Simulation summary

Task: estimate the revPBE+D3(BJ) result for Ge3 O8 Sn1 [C222].
Answer: ΔH_mix relative to SnO2 (I41/amd) and GeO2 (I41/amd) 34.02 meV per atom